DFT results

compound; symmetry; system; method; remark; result
m-HfO₂; -; Nb-for-Hf substitution complexed with a Ca-for-Hf substitution, charge 0, spin 1/2, about C1 symmetry, nucleus: Hf with 7 O at 2.04 to 2.25 Å, 3.79 Å from the atom with the most spin; PBEsol on HSE06 geometries; this charge is never the stable one; spin density integrated over the atom's Voronoi cell -0.002 electrons
4H-SiC; -; vanadium-for-Si substitution complexed with a B-for-C substitution, 4H polytype, charge -1, spin 1/2, on the quasi-cubic site of C and the quasi-cubic site of Si, about Cs symmetry, nucleus: Si with 4 C at 1.86 to 1.90 Å, 3.0 Å from the atom with the most spin, mean of 2 alike; PBEsol on HSE06 geometries; "a mean over unlike nuclei or directions; sensitive to the k-mesh"; spin density integrated over the atom's Voronoi cell 0.010 electrons
Si; -; Cu in an interstitial position complexed with a substitutional Ge atom, charge 0, spin 1/2, about C2v symmetry, nucleus: Ge with 4 Si at 2.39 to 2.44 Å and 1 Cu at 2.79 Å, part of the defect, 2.79 Å from the atom with the most spin; r²SCAN on HSE06 geometries; probably depends on the cell's size; spin density integrated over the atom's Voronoi cell 0.008 electrons
monoclinic ZrO2; P21/c; Ta on Zr's site, charge 0, spin 1/2, about C1 symmetry, nucleus: Zr with 7 O at 2.05 to 2.28 Å, 3.44 Å from the atom with the most spin; r²SCAN on HSE06 geometries; -; spin density integrated over the atom's Voronoi cell 0.017 electrons
zinc-blende SiGe; -; Pd-for-Si substitution, an ordered alloy, charge -1, spin 1/2, about C1 symmetry, nucleus: Si with 4 Ge at 2.40 to 2.41 Å, 3.79 Å from the atom with the most spin; DFT-HSE06; "not the lowest state that a search found; the ground state is unsure; sensitive to the k-mesh"; "spin density integrated over the atom's Voronoi cell 0.046 electrons; spin-up minus spin-down s occupation in the atom's PAW sphere 0.004 electrons; net p-electron spin within the atom's projector augmented-wave sphere 0.011 electrons; integrated d spin density inside the atomic PAW sphere 0.003 electrons"